First-principles data

Zn3SeTe2 in Cc / LDA / electron band mass 0.08 m_e
Pb2Hg3Te5 in #119 / LDA / electron band mass 0.40 m_e
CsK2AgO2 in #139 / r²SCAN / electron band mass 0.81 m_e
AuF in #141 / LDA / electron band mass 1.11 m_e
HgBe4SSe4 in R3m / SOGGA (remark: doubtful) / electron band mass 0.23 m_e
ScAuS2 in #160 / GGA-PBEsol / electron band mass 0.42 m_e
KInP2S6 in Imm2 / r²SCAN / electron band mass 0.75 m_e
Al5P3AsSb in #160 / r²SCAN+rVV10 / electron band mass 0.33 m_e
CaTeF6 in #12 / GGA-PBEsol (remark: doubtful) / electron band mass 1.16 m_e
Sc2AlGaN4 in #12 / HSE (remark: doubtful) / electron band mass 0.42 m_e
Sr2In2O2Te3 in #12 / r²SCAN / electron band mass 0.98 m_e
Cs2Au2TiS4 in #21 / GGA-PBEsol / electron band mass 0.58 m_e